Calculated properties

PBEsol+D3(BJ) predicts that SrMgAgSn2 (I-4m2) has an enthalpy of formation of -0.50 eV per atom.